DFT results

When Fe adsorbed on free-standing single-layer 2H-MoSe2 is calculated with HSE06, the most stable charge with Fermi level in mid gap is 1 e, the highest stable charge is 1 e and the lowest stable charge is 0.00 e.
When OH on Sb's site in free-standing monolayer antimonene (buckled honeycomb) is calculated with r²SCAN+rVV10, the most stable charge with Fermi level in mid gap is 0.00 e.
We ran r²SCAN+rVV10 on free-standing 2H-WS2 ML with Ni at one W site and an H atom adsorbed beside it and found that its most stable charge with Fermi level in mid gap is 0.00 e.
When an adatom of Ni on the Se face on free-standing monolayer WSSe (Janus 2H) is calculated with dielectric-dependent range-separated hybrid r²SCAN, the most stable charge with Fermi level in mid gap is 0.00 e, the highest stable charge is 1 e and the lowest stable charge is 0.00 e.